Calculated properties

Calculations on PbPd2TiO5 (Pmma) with DFT (r2SCAN) yield a ΔE$_f$ of -1.61 eV atom⁻¹.